Calculated properties

* CoPd2Zn in P4mm: PBEsol lattice parameter a 2.733 Å, c-axis lattice parameter 7.045 Å, crystallographic density Dx 10.64 g/cm³, average nearest-neighbor distance 2.552 Å
* stannite Cu2ZnSiTe4: HSE06 lattice parameter a 5.987 Å, c-axis lattice parameter 11.96 Å, crystallographic density Dx 5.663 g/cm³, average nearest-neighbor distance 2.566 Å, minimum distance from Zn to its nearest neighbors 2.684 Å, distance from Zn to its farthest first-shell neighbor 2.684 Å [experiment: a = 5.98, c = 11.78 Å (tetragonal), density 5.77 g/cm³ (stannite, 300 K, X-ray)]
* C4H16B5NO11 in P1, #1, +1.5% equibiaxial strain in (001): HSE06+D3 lattice parameter a 9.030 Å, b-axis length 9.507 Å, c-axis lattice parameter 9.559 Å, crystallographic density Dx 1.480 g/cm³, average nearest-neighbor distance 1.150 Å, minimum distance from B to its nearest neighbors 1.352 Å
* Hg3ZnSe2Te2 in Pmm2, #25: r2SCAN lattice parameter a 4.401 Å, b-axis length 8.887 Å, c-axis lattice parameter 6.255 Å, crystallographic density Dx 7.332 g/cm³, average nearest-neighbor distance 2.640 Å
* Pb4Cd2TeSSe4 in C2, +1.6% biaxial strain in the (100) plane: HSE06 lattice parameter a 7.402 Å, b-axis length 12.99 Å, c-axis lattice parameter 7.573 Å, crystallographic density Dx 7.471 g/cm³, average nearest-neighbor distance 2.861 Å, minimum distance from Se to its nearest neighbors 2.754 Å
* Sc3Ga2Al3P8 in Cmm2, #35, -1.6% equibiaxial strain in (001): r2SCAN lattice parameter a 7.787 Å, b-axis length 7.790 Å, c-axis lattice parameter 11.68 Å, crystallographic density Dx 2.826 g/cm³, average nearest-neighbor distance 2.402 Å, minimum distance from Al to its nearest neighbors 2.361 Å
* Sc3CoGa3Ge2 in P-62m, #189: r2SCAN lattice parameter a 6.630 Å, c-axis lattice parameter 3.937 Å, crystallographic density Dx 6.073 g/cm³, average nearest-neighbor distance 2.571 Å
* Sc4In4Te7Se in R3m, #160: PBEsol lattice parameter a 8.124 Å, c-axis lattice parameter 24.05 Å, crystallographic density Dx 5.839 g/cm³, average nearest-neighbor distance 2.942 Å